DFT results

| Formula | System | Theory | Remark | Average initial-state O 1s BE shift vs. the same atoms in the defect-free cell [eV] |
|---|---|---|---|---|
| melt-quenched amorphous InGaZnO4 (quench rate 270 K/ps) | 13 O atoms (those within 4 Å of the defect) at an O vacancy (charge 0; the missing O was bonded to 2 In and 1 Ga; nearest metals Ga at 1.7 Å, In at 2.0 Å, In at 2.5 Å, Zn at 2.9 Å and In at 3.0 Å) | r2SCAN | not checked against measurements; a learned potential made the glass | 0.05 |